Computed values

crystal & symmetry & system & method & result \\
\hline
Ga4N3P & P3m1 & - & rev-vdW-DF2 & computed band gap 0.00 eV \\
BAl$_4$As$_4$Sb & I$\bar{4}$m2 & +3% [100]/[001] shear strain & LDA & energy relative to the unstrained cell 3.196 meV/atom; shear stress 1.588 GPa \\
SrAg & Pm$\bar{3}$m & using the SrMg cell parameters & r2SCAN & resistivity at 300 K 46.7 μΩ cm \\
NbWS$_4$ & P2/m & - & r²SCAN+D3(BJ) & volume 18.8 Å³ per atom \\
Mo2SiGe & Cmmm & - & r2SCAN & computed band gap 0.00 eV \\
LiBaAlSb$_2$ & I$\bar{4}$m2 & - & MGGAC & mean electron effective mass 0.38 electron masses \\
TaWRu$_4$Ir$_2$ & C2/m & - & PBEsol & lowest optical phonon at the zone centre (negative if imaginary) 75.43 cm⁻¹; electron-phonon coupling constant λ 0.412; electrons' mean free path at 300 K 7.899 nm \\
BN & Fmm2 & +3% [100]/[010] shear strain & rVV10 & lowest optical phonon at the zone centre (negative if imaginary) 749.0 cm⁻¹ \\